## ordered Na0.25Li0.75Ta0.5Nb0.5O3 (space group Cm)
DFT-PBE results
energy of mixing from Li2TaNbO6 and Na2TaNbO6 in the Amm2 structure: 3.937 meV/atom